Formula & Functional & Remark & (2-/-) thermodynamic transition level above the valence band edge [eV] & (2-/-) thermodynamic transition level below the conduction band edge [eV] & Vacuum-referenced (-1/-2) charge transition level [eV] \\
\hline
silicon atom replacing sulfur in a free-standing GaS monolayer & dielectric-dependent range-separated hybrid r²SCAN & such values missed their lab check & 3.87 & 0.43 & -3.47 \\